First-principles data

Compound  Case  Theory  Remark  Initial-state O 1s core-level shift (CLS) from the mean O binding energy in the defect-free film [eV]  Initial-state contribution to the O 1s binding energy shift, referenced to the same atom with no defect present [eV]
amorphous InGaZnO4  O atom (bonded to 1 In, 1 Ga and 1 Zn; 3.75 Å from the defect) at interstitial H (charge -1; as a hydroxyl; nearest metals Zn at 2.4 Å, Zn at 2.5 Å, Zn at 2.6 Å, In at 2.6 Å and Ga at 2.8 Å)  r2SCAN  not checked against measurements; a learned potential made the glass; it may ionize in a larger cell; metals trap two of the electrons, and in HSE06 such forms are almost never as stable as charge +1; without the cell's charged background, about 0.2 eV higher per unit of positive charge; with the core hole its sign may differ  -0.25  -0.07